r2SCAN run on barium metagermanate (space group P212121) finished: mean net atomic charge of Ba from Bader analysis = 1.65 e, mean net atomic charge of Ge from Bader analysis = 2.40 e, mean net atomic charge of O from Bader analysis = -1.35 e
r2SCAN+rVV10 run on germanium(II) selenide (space group R-3m) finished: mean net atomic charge of Ge from Bader analysis = 0.57 e, mean net atomic charge of Se from Bader analysis = -0.57 e
r2SCAN+rVV10 run on Bi2AgYS5 (space group Cmc21) finished: mean net atomic charge of Ag from Bader analysis = 0.38 e, mean net atomic charge of Y from Bader analysis = 2.00 e, mean net atomic charge of Bi from Bader analysis = 1.34 e, mean net atomic charge of S from Bader analysis = -1.01 e
r2SCAN run on Ga3RuLa3Ge2 (space group P-62m) finished: mean net atomic charge of La from Bader analysis = 1.39 e, mean net atomic charge of Ru from Bader analysis = -1.05 e, mean net atomic charge of Ga from Bader analysis = -0.15 e, mean net atomic charge of Ge from Bader analysis = -1.35 e
r2SCAN+rVV10 run on C10H14ClNO3 (space group P21) finished: mean net atomic charge of C from Bader analysis = 0.27 e, mean net atomic charge of H from Bader analysis = 0.20 e, mean net atomic charge of O from Bader analysis = -1.20 e, mean net atomic charge of N from Bader analysis = -1.15 e, mean net atomic charge of Cl from Bader analysis = -0.75 e
r2SCAN+U run on MoMnSr2O6 (space group I4/m) finished: mean net atomic charge of Sr from Bader analysis = 1.64 e, mean net atomic charge of Mn from Bader analysis = 1.58 e, mean net atomic charge of Mo from Bader analysis = 2.89 e, mean net atomic charge of O from Bader analysis = -1.29 e
r2SCAN run on MoBi2O6 (space group I-42m) finished: mean net atomic charge of Bi from Bader analysis = 2.03 e, mean net atomic charge of Mo from Bader analysis = 2.72 e, mean net atomic charge of O from Bader analysis = -1.13 e
r2SCAN run on Y3Ru2Ge2 (space group Pbcm) finished: mean net atomic charge of Y from Bader analysis = 1.59 e, mean net atomic charge of Ru from Bader analysis = -1.35 e, mean net atomic charge of Ge from Bader analysis = -1.03 e
r2SCAN run on DyPt2Si (space group Pnma) finished: mean net atomic charge of Dy from Bader analysis = 1.72 e, mean net atomic charge of Pt from Bader analysis = -1.20 e, mean net atomic charge of Si from Bader analysis = 0.67 e
r2SCAN run on ZnRh4Sr2As3 (space group P-4m2) finished: mean net atomic charge of Sr from Bader analysis = 1.39 e, mean net atomic charge of Rh from Bader analysis = -0.52 e, mean net atomic charge of Zn from Bader analysis = 0.31 e, mean net atomic charge of As from Bader analysis = -0.34 e
r2SCAN+rVV10 run on PtSr2Br (space group P21/m) finished: mean net atomic charge of Sr from Bader analysis = 1.36 e, mean net atomic charge of Pt from Bader analysis = -1.81 e, mean net atomic charge of Br from Bader analysis = -0.90 e
r2SCAN+rVV10 run on C24H20N2O6 (space group P-1) finished: mean net atomic charge of C from Bader analysis = 0.26 e, mean net atomic charge of H from Bader analysis = 0.19 e, mean net atomic charge of O from Bader analysis = -1.24 e, mean net atomic charge of N from Bader analysis = -1.34 e
r2SCAN run on TaHfP (space group Pnma) finished: mean net atomic charge of Hf from Bader analysis = 1.37 e, mean net atomic charge of Ta from Bader analysis = 0.43 e, mean net atomic charge of P from Bader analysis = -1.79 e
r2SCAN run on Al9Cu2Sr3 (space group Immm) finished: mean net atomic charge of Sr from Bader analysis = 1.26 e, mean net atomic charge of Cu from Bader analysis = -1.20 e, mean net atomic charge of Al from Bader analysis = -0.15 e
r2SCAN run on SnAu10Ca (space group Pmmm) finished: mean net atomic charge of Ca from Bader analysis = 1.54 e, mean net atomic charge of Au from Bader analysis = -0.22 e, mean net atomic charge of Sn from Bader analysis = 0.69 e
r2SCAN run on Cu2PtCa2 (space group Immm) finished: mean net atomic charge of Ca from Bader analysis = 1.35 e, mean net atomic charge of Pt from Bader analysis = -1.62 e, mean net atomic charge of Cu from Bader analysis = -0.54 e
r2SCAN run on RhMg4Sc5 (space group P4/mmm) finished: mean net atomic charge of Sc from Bader analysis = 1.01 e, mean net atomic charge of Mg from Bader analysis = -0.62 e, mean net atomic charge of Rh from Bader analysis = -2.58 e
r2SCAN+U run on In2Mn3Sb3O14 (space group C2/m) finished: mean net atomic charge of Mn from Bader analysis = 1.68 e, mean net atomic charge of In from Bader analysis = 1.98 e, mean net atomic charge of Sb from Bader analysis = 3.12 e, mean net atomic charge of O from Bader analysis = -1.31 e
r2SCAN+rVV10 run on PaCsS3 (space group Pm-3m) finished: mean net atomic charge of Cs from Bader analysis = 0.82 e, mean net atomic charge of Pa from Bader analysis = 2.35 e, mean net atomic charge of S from Bader analysis = -1.06 e
r2SCAN run on C54 TiGe2 (space group Fddd) finished: mean net atomic charge of Ti from Bader analysis = 1.27 e, mean net atomic charge of Ge from Bader analysis = -0.63 e
r2SCAN+U run on Ac2MnInO6 (space group C2/m) finished: mean net atomic charge of Mn from Bader analysis = 1.82 e, mean net atomic charge of In from Bader analysis = 1.92 e, mean net atomic charge of Ac from Bader analysis = 2.27 e, mean net atomic charge of O from Bader analysis = -1.38 e
r2SCAN+rVV10 run on La5GeBi2 (space group Pnma) finished: mean net atomic charge of La from Bader analysis = 1.08 e, mean net atomic charge of Ge from Bader analysis = -1.98 e, mean net atomic charge of Bi from Bader analysis = -1.72 e
r2SCAN+rVV10 run on C18H14N4 (space group P-1) finished: mean net atomic charge of C from Bader analysis = 0.23 e, mean net atomic charge of H from Bader analysis = 0.07 e, mean net atomic charge of N from Bader analysis = -1.27 e
r2SCAN run on Ca2Mg3Cu2Ga (space group Cm) finished: mean net atomic charge of Ca from Bader analysis = 1.29 e, mean net atomic charge of Mg from Bader analysis = 1.03 e, mean net atomic charge of Cu from Bader analysis = -1.84 e, mean net atomic charge of Ga from Bader analysis = -2.00 e
r2SCAN run on TaFeNiRh (space group Pmmm) finished: mean net atomic charge of Ta from Bader analysis = 1.31 e, mean net atomic charge of Fe from Bader analysis = 0.06 e, mean net atomic charge of Ni from Bader analysis = -0.43 e, mean net atomic charge of Rh from Bader analysis = -0.94 e
r2SCAN run on AlFeTb3S7 (space group P63) finished: mean net atomic charge of Tb from Bader analysis = 1.98 e, mean net atomic charge of Fe from Bader analysis = 1.07 e, mean net atomic charge of Al from Bader analysis = 2.36 e, mean net atomic charge of S from Bader analysis = -1.34 e
r2SCAN run on ZnNb3Ta4 (space group P4/mmm) finished: mean net atomic charge of Ta from Bader analysis = 0.09 e, mean net atomic charge of Nb from Bader analysis = 0.12 e, mean net atomic charge of Zn from Bader analysis = -0.70 e
r2SCAN run on Y2Ta3Ge4 (space group P21/c) finished: mean net atomic charge of Y from Bader analysis = 1.56 e, mean net atomic charge of Ta from Bader analysis = 0.76 e, mean net atomic charge of Ge from Bader analysis = -1.35 e
r2SCAN run on calcium metastannate (space group I4/mcm) finished: mean net atomic charge of Ca from Bader analysis = 1.63 e, mean net atomic charge of Sn from Bader analysis = 2.61 e, mean net atomic charge of O from Bader analysis = -1.41 e
r2SCAN+U run on K2Fe2O7B2 (space group P321) finished: mean net atomic charge of K from Bader analysis = 0.88 e, mean net atomic charge of Fe from Bader analysis = 1.85 e, mean net atomic charge of B from Bader analysis = 2.41 e, mean net atomic charge of O from Bader analysis = -1.47 e
r2SCAN+rVV10 run on SbAs2 (space group C2/m) finished: mean net atomic charge of Sb from Bader analysis = 0.16 e, mean net atomic charge of As from Bader analysis = -0.08 e
r2SCAN+rVV10 run on HfSrLi2Cl8 (space group P-1) finished: mean net atomic charge of Li from Bader analysis = 0.90 e, mean net atomic charge of Sr from Bader analysis = 1.65 e, mean net atomic charge of Hf from Bader analysis = 2.51 e, mean net atomic charge of Cl from Bader analysis = -0.75 e